Computed values

Ga₃Ni₄SnSr₂ (P4̄m2, No. 115) by DFT (r2SCAN) → DOS at E_F with SOC 0.56 per eV per atom
Al₂BaMgSn (Imm2, No. 44) by DFT (r2SCAN) → DOS at E_F with SOC 0.24 per eV per atom
BiPt₄Sn₃Sr₂ (P4̄m2, No. 115) by DFT (r2SCAN) → DOS at E_F with SOC 0.45 per eV per atom
BaBi₃Zn (Pmn2₁, No. 31) by r²SCAN+rVV10 → DOS at E_F with SOC 0.35 per eV per atom
Mg8Pt2Ga (C2/m) by DFT (r2SCAN) → DOS at E_F with SOC 0.29 per eV per atom
IrMgPdSn (F4̄3m, No. 216) by DFT (r2SCAN) → DOS at E_F with SOC 0.47 per eV per atom
CaGaIrY (Amm2, No. 38) by DFT (r2SCAN) → DOS at E_F with SOC 0.62 per eV per atom
NaCa4AgSn2 (R-3m) by DFT (r2SCAN) → DOS at E_F with SOC 0.13 per eV per atom
FePt₂Zr (P4/mmm, No. 123) by DFT (r2SCAN) → DOS at E_F with SOC 0.38 per eV per atom, cohesive energy E_c including the spin-orbit interaction 5.88 eV/atom
Ga₂NiPt₃Sc₂ (P3m1, No. 156) by DFT (r2SCAN) → DOS at E_F with SOC 0.58 per eV per atom
F₁₂Hg₆Na (R3̄, No. 148) by DFT (r2SCAN) → DOS at E_F with SOC 0.08 per eV per atom
C₂CrU (Pnma, No. 62) by DFT (r2SCAN) → DOS at E_F with SOC 0.60 per eV per atom
Nb₅Rh₂Ta₄ (C2/m, No. 12) by DFT (r2SCAN) → DOS at E_F with SOC 0.60 per eV per atom, cohesive energy E_c including the spin-orbit interaction 6.81 eV/atom
AuPt₂Sr₃ (Cmmm, No. 65) by DFT (r2SCAN) → DOS at E_F with SOC 0.35 per eV per atom
MgPd₈Te₂ (C2/m, No. 12) by DFT (r2SCAN) → DOS at E_F with SOC 0.39 per eV per atom
GeNb₆Sb (Pm3̄, No. 200) by DFT (r2SCAN) → DOS at E_F with SOC 1.23 per eV per atom
SnZr₇ (Fm3̄m, No. 225) by DFT (r2SCAN) → DOS at E_F with SOC 1.29 per eV per atom
CoIrScZr (F4̄3m, No. 216) by DFT (r2SCAN) → DOS at E_F with SOC 0.33 per eV per atom, cohesive energy E_c including the spin-orbit interaction 5.90 eV/atom
BiCo₁₃La₆ (I4/mcm, No. 140) by DFT (r2SCAN) → DOS at E_F with SOC 0.72 per eV per atom
MgPtGa2 (Cmcm) by DFT (r2SCAN) → DOS at E_F with SOC 0.31 per eV per atom
Ag₄BiF₈ (R3̄m, No. 166) by DFT (r2SCAN) → DOS at E_F with SOC 0.42 per eV per atom
CoILu (P3̄m1, No. 164) by r²SCAN+rVV10 → DOS at E_F with SOC 0.16 per eV per atom
Fe₄IrRh₃ (Pmmm, No. 47) by DFT (r2SCAN) → DOS at E_F with SOC 0.77 per eV per atom, cohesive energy E_c including the spin-orbit interaction 5.28 eV/atom
La4Ni3Sn8 (Pmm2) by DFT (r2SCAN) → DOS at E_F with SOC 0.45 per eV per atom